DFT results

PbSi2Ge3 (No. 8), Si-site Al (site 2 of 4), with 25% aluminum by DFT-PBEsol => lattice parameter along the a axis 21.68 Å, unit-cell parameter b 4.044 Å, unit-cell parameter c 7.145 Å, mean dopant–neighbour distance over the 4 closest atoms 2.481 Å, per-atom volume change ΔV/V0 1.137 %
BiSb3S3Te3 (No. 8), two-dimensional crystal, 2 layers thick by DFT (LDA) (remark: doubtful) => electron affinity 4.93 eV
AlBN2 (Pm), S substituting for N (4-fold site), 1 in 16 by MS2 (remark: doubtful) => total spin moment per cell 0.294 Bohr magnetons, maximum local spin moment 0.009 Bohr magnetons
alpha-Al2O3 (No. 167), O-site P, 1 out of 24 by DFT-PBEsol => total spin moment per cell 1 Bohr magnetons, maximum local spin moment 0.594 Bohr magnetons
W3MoSe8 (Pm) by PBE+D3(BJ) => heat of formation -0.48 eV atom⁻¹
TiMo2TaS8 (No. 25) by r2SCAN+D3(BJ) => density of electronic states g(E) within roughly 0.4 eV on either side of the Fermi level 0.447 states/eV per atom
Ge13Si (No. 160) by DFT (r2SCAN) => lattice parameter along the a axis 4.000 Å, unit-cell parameter c 68.53 Å
NbTa2O6 (No. 164), (10-10) face, film thickness 12.6 Å by DFT-PBE => ⟨dNN⟩ 1.981 Å, geometric slab thickness excluding atomic radii 12.35 Å, smallest interatomic separation 1.814 Å
ZnGeN2 (No. 160), (11-20) face, film thickness 6.4 Å by DFT (LDA) => electron affinity 5.17 eV
SrBi2O6 (No. 162), (11-20) face, film thickness 5.6 Å by DFT-PBEsol => ionization energy 7.11 eV
ordered YSc1.5Al0.5N3 (No. 156) by SevenNet-0+D3(BJ) (machine-learned potential) => Voigt–Reuss–Hill shear modulus 95.43 GPa, Young's modulus (Voigt–Reuss–Hill average) 247.6 GPa, elastic stiffness constant C11 317.6 GPa, elastic stiffness constant C12 151.4 GPa, elastic stiffness constant C13 133.7 GPa, elastic stiffness constant C33 358.2 GPa
ordered HgTe0.25Se0.75 (No. 215) by PET-MAD-S 1.6+D3(BJ) (machine-learned potential) => polycrystalline shear wave velocity 1.221 km s⁻¹, Debye temperature derived from elastic moduli 131.2 K
thortveitite-type Cd2As2O7 (No. 12), (110) face, film thickness 16.4 Å by HSE06@PBE => ionization energy 8.51 eV
ordered Si0.5Ge2.5N4 (No. 82) by DFT-PBEsol => mean atomic volume 11.0 Å³ per atom
rock-salt CsI, (110) face, film thickness 8.3 Å by DFT-PBE => ionization energy 4.96 eV; vs experiment: CsI (Pm-3m): ionisation energy 6.4 eV (photoemission threshold)
Ge3C (P3m1), neutral Ge vacancy (site 6 of 6), 32-atom cell, Ge-rich by DFT-PBE (remark: doubtful: a label or description may not fit the structure that was computed) => defect formation enthalpy ΔHf -0.16 eV